When AlCa2Rh3 (R-3m) is calculated with OFR2 (remark: doubtful: it includes the strain energy of another functional's geometry), the ΔH_f is -0.59 eV/atom.
When Pb2Si3Sn3 (P3m1) ((10-10) biaxial strain, ε = +0.5%) is calculated with rSCAN, the theoretical band gap E_g is 0.00 eV.
We ran DD-r²SCANH on In3NaP2Te2 (P-4m2) and found that its theoretical band gap E_g is 1.43 eV.
When CdPb4STe4 (R3m) is calculated with PET-OMAD-S (machine-learned potential), the elastic stiffness c44 is 26.47 GPa, the Poisson's ratio (Voigt–Reuss–Hill average) is 0.330, the speed of sound (longitudinal, polycrystalline) is 2.870 km s⁻¹, the transverse acoustic velocity v_T in polycrystalline form is 1.446 km s⁻¹ and the Debye characteristic temperature from elastic data is 154.6 K.
We ran DFT (LDA) on Sn2O3 (R-3) (remark: doubtful: it relaxed to a cell whose proportions differ from the given one's by over 8%) and found that its frequency of the lowest Γ-point optical mode (negative values denote imaginary frequencies) is 110.3 1/cm.
We ran DFT-r2SCAN on Pb2S5SeZn4 (R3m) and found that its conduction-band effective mass is 0.78 mₑ.
When beta-CN2Sr (R-3m) (at 2 GPa) is calculated with TPSS, the conduction-band effective mass is 0.59 mₑ.
We ran r²SCAN+D3(BJ)-ATM on F8MgY2 (C2/m) ([010] axis strained uniaxially by +1.5%) and found that its atomic volume is 12.9 A^3/atom.
When Br6LaRbSn (P312) ((11-20) biaxial strain, ε = +2%) is calculated with DFT-r2SCAN, the atomic volume is 42.6 A^3/atom.
We ran DFT-HSE06 on AsO4Sc (Pbcn) and found that its ΔH_f is -2.29 eV/atom.
When C6NbTiW4 (P-6m2) is calculated with revTPSS, the DOS within ~0.4 eV of E_F is 0.435 states/eV per atom, the spin polarisation near the Fermi level is 7.88 % and the max. atomic spin moment m_s is 0.394 μB.
When WMoGeSi3 (Amm2) is calculated with DFT-PBEsol, the frequency of the lowest Γ-point optical mode (negative values denote imaginary frequencies) is 151.4 1/cm, the e-ph coupling constant is 0.096 and the electronic mean free path at T = 300 K is 34.48 nm.
We ran DFT-r2SCAN on CNNb2Zr2 (P3m1) and found that its crystal density is 7.177 g/cm³, its mean nearest-neighbour (NN) spacing is 2.226 Å, its length of lattice vector a is 3.199 Å, its c-axis lattice parameter is 10.29 Å and its Zr-site bond length averaged over the 3 nearest neighbours is 2.287 Å.
In experiments on unstrained InS (β, orthorhombic, Pnnm), the band gap is 2.07 eV (indirect). We ran r²SCAN+D4 on InS (R3m) (-3.6% biaxial strain in the (0001) plane) and found that its theoretical band gap E_g is 1.94 eV.
We ran DFT-HSE06 on C4Mo2NbTa (Pmmm) and found that its theoretical band gap E_g is 0.00 eV.
Experiment gives BeS (F-43m) a density of 2.36 g/cm³ (ZnS type) and a = 4.85 Å (zincblende, 298 K). We ran DFT-r2SCAN on zinc-blende BeS and found that its crystal density is 2.364 g/cm³, its mean nearest-neighbour (NN) spacing is 2.108 Å, its length of lattice vector a is 4.869 Å and its S-site bond length averaged over the 4 nearest neighbours is 2.108 Å.
We ran PET-OMAD-S (machine-learned potential) on Ga6SSb3Se2 (C2/m) and found that its isotropic shear modulus μ (Hill approximation) is 18.00 GPa, its polycrystalline Young's modulus (Hill) is 49.34 GPa, its maximum zone-centre phonon frequency ω_max of the modelled cell is 165.0 1/cm, its Poisson's ratio (Voigt–Reuss–Hill average) is 0.370, its speed of sound (longitudinal, polycrystalline) is 3.705 km s⁻¹ and its transverse acoustic velocity v_T in polycrystalline form is 1.682 km s⁻¹.
We ran AM05 on AgAl2CuMg2 (C2/m) and found that its DOS within ~0.4 eV of E_F is 0.264 states/eV per atom.
When BiLi6Sb (Pmmn) (SL with (m, n) = (2, 2)) is calculated with DFT-PBEsol, the avg. distance from Bi to its 8 NNs is 2.861 Å.
When Br6VZr (P-31m) (at 3 GPa) is calculated with HISS, the max. atomic spin moment m_s is 2.583 μB.
We ran DFT-r2SCAN on CsH4Rb3Se4 (P1) and found that its K_0 is 11 GPa.
We ran TASK on F6HgLiRb (P312) (remark: doubtful: a missing or small moment may come from starting with too little spin, or none) and found that its theoretical band gap E_g is 0.00 eV.
When KRb2BP2 (I4/mmm) is calculated with r²SCANh, the atomic volume is 35.6 A^3/atom.
We ran DFT-PBEsol on rutile GeO2 (P42/mnm) (-2.25% biaxial strain in the (110) plane, other dimensions held) and found that its strain energy E_s is 21.49 meV/atom and its average of the two in-plane principal stresses (tension taken as positive) is -17.20 GPa.